Computed values

InGaTe2 (space group P2/m) by LDA (remark: doubtful: it includes the strain energy of another functional's geometry) → formation energy -0.25 eV/atom
ordered Cd0.5Zn0.5AlGaO4 (space group Imm2) by LDA → formation energy -2.51 eV/atom